Computed values

| Compound | Space group | Functional | Remark | Formation energy per atom [eV per atom] |
|---|---|---|---|---|
| Ba2Ir2CoRhB4 | C222 | PET-OMat-S (machine-learned potential) | - | -0.43 |
| In6GaSbAs6 | R3m | PET-OMAD-S (machine-learned potential) | - | -0.19 |
| Mo3As2P | P-62c | r²SCAN | - | -0.40 |
| ZrSn2C3 | Imm2 | vdW-DF2 | doubtful: it includes the strain energy of another functional's geometry | 0.49 |
| SnVGe2 | Pmc2_1 | r²SCAN | - | 0.33 |
| RaSrPd2O6 | P3m1 | r²SCAN | - | -1.58 |
| Na3AuSe2 | R-3c | BLYP | doubtful: it includes the strain energy of another functional's geometry | -1.02 |
| MgLa2YN | P4/mmm | PBEsol+SOC | doubtful: it includes the strain energy of another functional's geometry | -0.34 |